compound, case, functional, remark, stable charge with the Fermi level at the VBM of amorphous InGaZn4O7 [e], stable charge with the Fermi level at the CBM of amorphous InGaZn4O7 [e]
C on O's site with added H near the interface of amorphous Al2O3 on amorphous InGaZn4O7, 6.6 Å into the amorphous InGaZn4O7 from interface 1, r²SCAN, one site in one model; shallow levels aren't counted; the passivant doesn't stay bonded at the defect; includes a wider rearrangement of the stack; its depth differs with its charge, 7, 5